First-principles data

When a neutral Rh vacancy in CaRhGe2 [C2/m] (32-atom cell, from the pure elements) is calculated with PBEsol, the defect formation energy is 2.00 eV.

We ran PBEsol on a neutral missing germanium atom (site 2 of 3) in Sr2Rh3PdGe4 [P-4m2, tetragonal] (relative to the pure elements, supercell of 30 atoms) and found that its defect formation energy is 1.80 eV.

We ran HSE06 on a neutral In vacancy (site 4 of 6) in In6AlSb7 [P1] (28-atom cell, from the pure elements) (remark: doubtful: it includes the strain energy of another functional's geometry) and found that its defect formation energy is 3.08 eV.

We ran AM05 on neutral calcium on the tungsten site in Sr2CaWN4 [Pmn21, orthorhombic] (relative to the pure elements, supercell of 32 atoms) (remark: doubtful: it includes the strain energy of another functional's geometry) and found that its defect formation energy is 8.50 eV.

We ran HSE06 on a neutral Si vacancy (site 1 of 3) in Ca2TaPt3Si4 [P-4m2] (40-atom cell, from the pure elements) (remark: doubtful: it includes the strain energy of another functional's geometry) and found that its defect formation energy is 1.31 eV.

When a neutral missing sulfur atom in W2SSe3 [Pmm2, orthorhombic] (relative to the pure elements, supercell of 24 atoms) is calculated with r²SCAN+D3(BJ), the defect formation energy is 3.79 eV.

When a neutral Au-on-Al antisite in Pd4Au3Al [I4/mmm] (32-atom cell, from the pure elements) is calculated with r²SCAN+SOC (remark: doubtful: it includes the strain energy of another functional's geometry), the defect formation energy is 2.13 eV.

We ran HSE06 on a neutral missing nitrogen atom in Zr2N2O [I4/mmm, tetragonal] (relative to the pure elements, supercell of 25 atoms) (remark: doubtful: it includes the strain energy of another functional's geometry) and found that its defect formation energy is 4.17 eV.